Calculated properties

According to r2SCAN+rVV10, a substrate-free Hf0.5Zr0.5O2 film with a thickness of 8 cation layers, cut parallel to the (101) plane of the polar Pca21 crystal (polar axis c, Hf and Zr in alternate planes, 1×2 cell, with 1 × (O²⁻ added on the positive face and O²⁻ taken off on the negative face) per 74 Å² cell) (remark: not checked against measurements) has a mean cation Bader charge in cation layer 1 (counted from the polarization's positive face) of 2.57 e, a mean cation Bader charge in cation layer 2 (counted from the polarization's positive face) of 2.65 e, a mean cation Bader charge in cation layer 3 (counted from the polarization's positive face) of 2.66 e, a mean cation Bader charge in cation layer 4 (counted from the polarization's positive face) of 2.67 e, a mean cation Bader charge in cation layer 5 (counted from the polarization's positive face) of 2.67 e and a mean cation Bader charge in cation layer 6 (counted from the polarization's positive face) of 2.67 e.

According to r2SCAN+rVV10, a free-standing (111) film of 5 cation layers cut from cubic (fluorite, Fm-3m) CeO2 (at -2% biaxial strain, bare) (remark: not checked against measurements) has a mean cation Bader charge in cation layer 1 (counted from the surface, mean of both faces) of 2.37 e, a mean cation Bader charge in cation layer 2 (counted from the surface, mean of both faces) of 2.38 e and a mean cation Bader charge in cation layer 3 (counted from the surface, mean of both faces) of 2.38 e.

According to r2SCAN+rVV10, a free-standing (10-10) film of 10 cation layers cut from α (corundum, R-3c) Ga2O3 (indexed on a 5.0 × 5.0 × 13.4 Å cell, bare) (remark: not checked against measurements) has a mean cation Bader charge in cation layer 1 (counted from the surface, mean of both faces) of 1.85 e, a mean cation Bader charge in cation layer 2 (counted from the surface, mean of both faces) of 1.96 e, a mean cation Bader charge in cation layer 3 (counted from the surface, mean of both faces) of 1.97 e, a mean cation Bader charge in cation layer 4 (counted from the surface, mean of both faces) of 1.97 e and a mean cation Bader charge in cation layer 5 (counted from the surface, mean of both faces) of 1.98 e.